First-principles data

SrTi2Bi2O (space group P4/mmm, no. 123) by DFT (r2SCAN) -> net magnetization 0.00 μB/atom
ScInO (space group R-3m, no. 166) by DFT (r2SCAN) -> net magnetization 0.00 μB/atom
Ta27S50 (space group P1, no. 1) by DFT (r2SCAN) -> net magnetization 0.00 μB/atom
Cu7GaAl4 (space group P-1, no. 2) by DFT (r2SCAN) -> net magnetization 0.00 μB/atom
PdHfTe2 (space group P2_1/c, no. 14) by r2SCAN+rVV10 -> net magnetization 0.00 μB/atom
LaTh2As3 (space group Immm, no. 71) by r2SCAN+rVV10 -> net magnetization 0.00 μB/atom
Ca7AuNb8F48 (space group P-1, no. 2) by DFT (r2SCAN) (remark: the magnetic order is undecided) -> net magnetization 0.11 μB/atom
K4P3 (space group Cmcm, no. 63) by DFT (r2SCAN) -> net magnetization 0.00 μB/atom